We ran r2SCAN on Sc2CuSb [Amm2, #38] and found that its CIE 1976 lightness is 72, its a* is -4, its CIELAB b* is -1 and its C* value in CIELAB color space is 4. When YPTeS3 [P-1] is calculated with HSE06, the calculated minimum vertical gap between the valence and conduction bands is 1.68 eV, the calculated band gap with SOC is 1.55 eV and the calculated minimum direct band gap with spin-orbit coupling is 1.67 eV.